We ran HSE06+D3 on 3R-ZrCl2 [R3m] and found that its net magnetic moment μ is 0.00 μ_B/atom.